Computed values

the InTe (100)/SrTiO₃ (100) interface was studied in r2SCAN+rVV10, where its shortest distance across the interface equals 2.09 angstrom and its dipole-induced potential shift at the interface equals 1.80 eV.